Compound, Space group, System, Theory, Remark, Smallest-magnitude principal value of the ⁶⁹Ga hyperfine tensor [MHz], ⁶⁹Ga A-tensor eigenvalue of intermediate magnitude [MHz], ⁶⁹Ga A-tensor eigenvalue of largest magnitude [MHz]
wurtzite GaN, -, "Li–Mn complex (Li_Ga–Mn_Ga), charge 0, spin 1, about Cs symmetry, nucleus: Ga with 4 N at 1.92 to 2.00 Å, 3.18 Å from the atom with the most spin, mean of 2 alike", HSE06, the isotropic part lacks core polarization, 32.9, 33.2, 39.3
zinc-blende GaAs, F-43m, "As–H complex (As_Ga–H_i), charge 0, spin 1/2, about C3v symmetry, nucleus: Ga with 4 As at 2.44 to 2.45 Å, 2.45 Å from the atom with the most spin, mean of 6 alike", HSE06, "this charge is never the stable one; rough, as it's sensitive to the k-mesh; the isotropic part lacks core polarization", -12.4, -13.6, -14.7